First-principles data

## CH4 adsorbed on Mo/N-terminated β-Mo2N(001)
rev-vdW-DF2 results
ΔE_ZPE upon adsorption: 0.02 eV
adsorbate net charge from Bader charge analysis: -0.04 e
adsorption-induced work function change at a coverage of one adsorbate per 1.08 nm²: -0.30 eV
highest harmonic wavenumber of the adsorbate: 3074 1/cm

## amorphous Al2O3 with 7.2 OH per nm², inhibitor layer of octylphosphonic acid (bound by OctPO3H2 → OctPO3H2*), 1.11 nm² cell
HSE06-D3(BJ)//r2SCAN+rVV10 results
remark: r2SCAN+rVV10 missed its lab check on layers' densities and losses; one patch of a glass that a learned potential made; some protons have moved; the slab has a lower form
coverage-dependent reaction energy per added molecule (0 to 0.9 molecules per nm²): -2.70 eV
coverage-dependent reaction energy per added molecule (0.9 to 1.8 molecules per nm²): -2.67 eV
coverage-dependent reaction energy per added molecule (1.8 to 2.7 molecules per nm²): -1.94 eV
coverage-dependent reaction energy per added molecule (2.7 to 3.6 molecules per nm²): -2.44 eV
coverage-dependent reaction energy per added molecule (3.6 to 4.5 molecules per nm²): -1.86 eV
coverage-dependent reaction energy per added molecule (4.5 to 5.4 molecules per nm²): -0.35 eV

## amorphous InGaZnO4 (cooled at 3 K/ps), Ga atom (bonded to 5 O at 1.85 to 2.22 Å), defect-free, quenched sample 3
HSE06 on r2SCAN geometries results
remark: such values missed their lab check; a learned potential made the glass
C_Q(⁷¹Ga): -15.3 MHz

## WC-type TaN, Si-for-Ta substitution
DFT-PBEsol results
remark: a doubtful electronic state; not checked against measurements
formation energy relative to the unstrained crystal at -1.5% hydrostatic volume strain: -59 meV
formation energy relative to the unstrained crystal at +1.5% hydrostatic volume strain: 45 meV
strain-induced change in formation energy, (001) biaxial strain of -2%: -346 meV
strain-induced change in formation energy, (001) biaxial strain of +2%: 213 meV
formation energy change ΔE_form (uniaxial stress ∥ [100], -1% strain): -46 meV
formation energy change ΔE_form (uniaxial stress ∥ [100], +1% strain): 54 meV

## bare Mo(110), ordered monolayer of the thiol C11H22S (R-SH → RS* + ½ H2, R = undec-10-enyl), 3.58 molecules per nm², 1 per cell
rev-vdW-DF2 results
number of tail bonds in the gauche conformation: 0 per cell
mean number of adsorbate–substrate bonds: 3 per molecule
average length of the bonds between the molecule's sulfur and surface molybdenum: 2.47 Å

## PtSi (Pnma), free-standing 0.56 nm thick (100) film, 8 atomic layers, both faces Si-terminated and cut 0.96 Å above the next Pt layer, 300 K, current along [010]
RPBE on rescaled r2SCAN geometries results
remark: not checked against measurements
width-normalized ballistic conductance: 5.64 G₀/nm
area-specific ballistic conductance G_bal/A: 0.770 ×10¹⁵ S/m²
ratio of ballistic conductance per cross-sectional area to that of the bulk: 1.81
conductivity relative to bulk at the same constant relaxation time: 1.42

## reaction NbH2Cp2* → NbHCp2* + H* on Si-terminated NbSi2(10-12)
RPBE//rev-vdW-DF2 results
remark: this method puts whole depositions too far uphill
reaction energy E_rxn, non-interacting separate adsorbates: 0.02 eV

## gaseous SiFCl2, name: dichlorofluorosilyl radical
ωB97M-V without VV10//ωB97X-D3(BJ) results
permanent electric dipole moment: 0.90 D